Simulation summary

## As2In7P2Sb3 (space group I-4m2)
HSE06 hybrid DFT results
calculated band gap Eg: 0.27 eV

## AuCCuSc2 (space group P4/mmm), at 4 GPa
HSE06 hybrid DFT results
calculated band gap Eg: 0.00 eV

## AsBiO6RaSr (space group R3), in the BaSrBiAsO6 lattice
HSE06 hybrid DFT results
calculated band gap Eg: 2.76 eV

## Zr3SSe5 (space group P3m1), at 1 GPa
TASK results
calculated band gap Eg: 0.99 eV

## CuCo3Pt2 (space group P2/m)
PBEsol+DMFT results
calculated band gap Eg: 0.00 eV

## LaO3Sb (space group R3m)
HSE06 hybrid DFT results
calculated band gap Eg: 4.77 eV

## PSeBr (space group R3m)
SOGGA results
calculated band gap Eg: 0.71 eV

## Br5Cd2ClSr (space group Cm)
MS1 results
calculated band gap Eg: 3.64 eV

## Al5Pt2Rh3 (space group P4/mmm)
PBEsol+DMFT results
calculated band gap Eg: 0.00 eV

## NbS (space group Cm)
HSE06 hybrid DFT results
calculated band gap Eg: 0.00 eV

## AuHfInIr (space group F-43m)
HSE12s+SOC results
calculated band gap Eg: 0.00 eV

## HfNi6Sc3Zr2 (space group C2/m), biaxially strained by +2% in the (001) plane, cell otherwise fixed
vdW-DF3-opt1 results
calculated band gap Eg: 0.00 eV

## BaO4Zn3 (space group Cmmm)
HSE12s results
calculated band gap Eg: 1.95 eV

## CaHfN2 (space group I-42d)
HSE06 hybrid DFT results
calculated band gap Eg: 3.55 eV

## NiRu2W (space group I4/mmm), in the WCo2Ni lattice
HISS results
calculated band gap Eg: 0.00 eV

## AsGa4P2Sb (space group Pmm2)
SCAN results
calculated band gap Eg: 0.57 eV